First-principles data

HfO2 [Pca2_1], H(i), net spin 1 μB at charge 0 and 0 μB at charge -1, in a metastable form at charge 0 by DFT (r2SCAN) (remark: one charge is never the lowest (negative U); such barriers missed their lab check, and real ones can be far lower) → Marcus barrier height for electron trapping at the defect with charge 0 0.16 eV, nonradiative hole capture barrier in the Marcus approximation, charge state -1 before capture 0.00 eV
diamond cubic Si [Fd-3m], Pt on Si's site, net spin 0 μB at charge 0 and 1 μB at charge -1 by DD-r2SCAN (remark: the spin is unsure; the carrier changes its orbital on the way; such barriers missed their lab check, and real ones can be far lower) → Marcus barrier height for electron trapping at the defect with charge 0 0.05 eV